Calculations on Y on Al's site next to interstitial O in alpha-Al2O3 [R-3c] (in its lowest form at each charge) with r2SCAN (remark: not checked against measurements) yield a relaxation volume in charge state +2 with the Fermi level at the valence band maximum of 24.5 Å^3 and a relaxation volume in charge state +2 with the Fermi level at the conduction band minimum of 40.4 Å^3.
Calculations on a vacancy–Sc defect pair (V_{Ca}–Sc_{Ca}) in fluorite calcium fluoride (in the lowest form on its migration path) with r2SCAN (remark: not checked against measurements) yield a relaxation volume in charge state -1 with the Fermi level at the valence band maximum of 1.4 Å^3 and a relaxation volume in charge state -1 with the Fermi level at the conduction band minimum of -9.3 Å^3.
With HSE06, we obtain for a Zr dopant on a Ga site in 3C-gallium phosphide (in its lowest form at each charge) (remark: not checked against measurements) an Ω_rel at q = 0 of 12.8 Å^3, a lowest (most negative or least positive) strain derivative of the formation energy among defect orientations, (001) biaxial tension, q = 0 of -96 meV/%, a maximum dE_f/dε over defect orientations for biaxial tensile strain in the (001) plane, charge state 0 of -48 meV/%, a dE_f/dε for uniaxial stress ∥ [110] (ε > 0 in tension, q = 0, min. over orientations) of -47 meV/% and a strain sensitivity of the defect formation energy under [110] uniaxial tensile stress, signed maximum over orientations (q = 0) of -23 meV/%.
Calculations on Sb at an interstitial site in zircon (ZrSiO4) (in the lowest form on its migration path) with PBEsol (remark: not checked against measurements) yield a relaxation volume in charge state +3 with the Fermi level at the valence band maximum of 23.8 Å^3 and a relaxation volume in charge state +3 with the Fermi level at the conduction band minimum of 36.2 Å^3.
Calculations on Ga on Si's site next to S on Si's site in diamond cubic Si [Fd-3m] (in its lowest form at each charge) with DD-r²SCAN yield an Ω_rel at q = 0 of 1.7 Å^3, a slope of the defect formation energy versus biaxial strain in the (001) plane (tensile positive) for charge state 0 of -13 meV/%, a dE_f/dε for uniaxial stress ∥ [110] (ε > 0 in tension, q = 0, min. over orientations) of -19 meV/% and a strain sensitivity of the defect formation energy under [110] uniaxial tensile stress, signed maximum over orientations (q = 0) of 6 meV/%.
With HSE06, we obtain for a S–S defect pair (S_{O}–S_{O}) in monoclinic gallium oxide (in its lowest form at each charge) (remark: the pair may not be bound; not checked against measurements) an Ω_rel at q = 0 of 22.0 Å^3, a slope of the defect formation energy versus biaxial strain in the (001) plane (tensile positive) for charge state 0 of -213 meV/% and a strain coefficient of the formation energy for uniaxial stress along [100], tension positive, charge state q = 0 of 0 meV/%.
With DD-r²SCAN, we obtain for a Mg–B defect pair (Mg_{Si}–B_{C}) in 4H-silicon carbide [P6_3mc] (in its lowest form at each charge) (remark: not checked against measurements) a relaxation volume in charge state -1 with the Fermi level at the valence band maximum of 11.5 Å^3, a relaxation volume in charge state -1 with the Fermi level at the conduction band minimum of 11.1 Å^3, a linear strain dependence of the formation energy under in-plane biaxial tension on (001), defect charge -1, Fermi level pinned at the valence band edge of -226 meV/%, a rate of change of the formation energy with uniaxial-stress tensile strain along [100], q = -1, Fermi energy at the valence band edge, lowest value over orientations of -166 meV/% and a max ∂E_form/∂ε for [100] uniaxial stress, tension positive, maximum taken over orientations, charge state q = -1, εF = VBM of -52 meV/%.
Calculations on Cl at an interstitial site in rhodium silicide [Pnma] (most stable site, Cl takes a site of Si and pushes that atom out, Cl next to 4 Rh and 3 Si, host Si displaced off the lattice sites) with r2SCAN (remark: rough, from a coarse k-mesh) yield a relaxation volume of 20.9 Å^3.
Calculations on Ag on Zn's site in wurtzite ZnO [P63mc] (in its lowest form at each charge) with HSE06 (remark: not checked against measurements) yield an Ω_rel at q = 0 of 7.1 Å^3, a slope of the defect formation energy versus biaxial strain in the (001) plane (tensile positive) for charge state 0 of -108 meV/% and a strain coefficient of the formation energy for uniaxial stress along [100], tension positive, charge state q = 0 of -30 meV/%.
Calculations on interstitial N in Ta2C [P-3m1] (most stable site, N next to 6 Ta and 2 C) with r2SCAN (remark: rough, from a coarse k-mesh) yield a relaxation volume of 2.4 Å^3.
With HSE06, we obtain for a vacancy–S defect pair (V_{O}–S_{O}) in hafnium oxide [Pca2_1] (in the lowest form on its migration path) (remark: a rival form or path lies close; not checked against measurements) an Ω_rel at q = 0 of 6.9 Å^3.
With HSE06, we obtain for a Si–S defect pair (Si_{Al}–S_{N}) in wurtzite aluminum nitride (in its lowest form at each charge) (remark: the pair may not be bound; not checked against measurements) a relaxation volume in charge state +2 with the Fermi level at the valence band maximum of 9.7 Å^3, a relaxation volume in charge state +2 with the Fermi level at the conduction band minimum of 23.7 Å^3, a linear strain dependence of the formation energy under in-plane biaxial tension on (001), defect charge +2, Fermi level pinned at the valence band edge of 1 meV/%, a rate of change of the formation energy with uniaxial-stress tensile strain along [100], q = +2, Fermi energy at the valence band edge, lowest value over orientations of -6 meV/% and a max ∂E_form/∂ε for [100] uniaxial stress, tension positive, maximum taken over orientations, charge state q = +2, εF = VBM of 13 meV/%.